crystal  space group  theory  formation energy [eV/atom]
TiVGe2Si2  C2  GGA-PBEsol  -0.47